* cubic IrCo3 (space group Pm-3m), keeping the IrPd3 lattice: rMS-RPBEl average band velocity magnitude at EF 3.278 10⁵ m/s, spin polarisation of the electronic states near the Fermi level -49.49 %, maximum atom-resolved spin moment 2.141 μB